Task: estimate the DFT (r2SCAN) result for PdPt2NiGe2 (space group P3m1, no. 156).
Answer: lattice constant a 4.005 Å, lattice constant c 6.501 Å, density 12.88 g/cm³, mean distance to the nearest neighbour 2.451 Å and shortest distance between two atoms 2.385 Å

Q: What does DFT (PBEsol) give for ZnV2O6 (space group C2, no. 5) (remark: doubtful: this method may have relaxed the cell to another structure than the given one)?
A: The lattice constant a is 9.893 Å, the lattice constant b is 3.606 Å and the lattice constant c is 6.735 Å.